Simulation summary

Si(100)(2×1)-H, one H atop each dimer atom, etch step (*Ge)2(*GeH)SiF + HF(g) + H2O(g) → (*Ge)2SiF2 + *GeH2 + H2O(g) (HF breaking the Si-Ge dimer bond, with H2O as the proton's relay; Ge in place of three of the site's Si neighbours), lateral cell area of 1.18 nm² by rev-vdW-DF2//r2SCAN+rVV10 (remark: r2SCAN+rVV10 missed its lab check on barriers; a higher saddle may lie on the way; a lower path may exist; the saddle covers only a later part of the step; the saddle covers only part of the step) → E_a,rev (from the adsorbed products) 1.58 eV